Computed values

We ran r2SCAN+rVV10 on ZrTiSi (space group I4/mmm) and found that its largest atomic moment is 0.67 μB, its magnetisation is 0.00 T, its size of the spin polarisation at Fermi level is 0.0 % and its lead of parallel spins over the best other order is -9.1 meV per magnetic atom.